Simulation summary

[DFT-r2SCAN] BaSi2O5 (Pnma): electron density-of-states effective mass = 0.48 mₑ, lightest principal electron mass = 0.48 mₑ, largest principal value of the conduction-band effective mass tensor = 0.50 mₑ, energy separation to the next conduction band at the CBM = 1.03 eV, hole density-of-states effective mass = 8.08 mₑ, mh* along the lightest direction = 1.79 mₑ